First-principles data

1. rutile-type rhodium dioxide: r2SCAN meta-GGA calculated band gap 0.0 eV
2. B4Ir2LuRu in P21/m: DFT (PBEsol) calculated band gap 0.0 eV